- ScW2C3 in P-6m2, no. 187: linear response in r²SCAN e-ph coupling parameter λ from the r²SCAN meta-GGA 0.69
- Zr6NbN7 in R-3: linear response in r²SCAN e-ph coupling parameter λ from the r²SCAN meta-GGA 1.04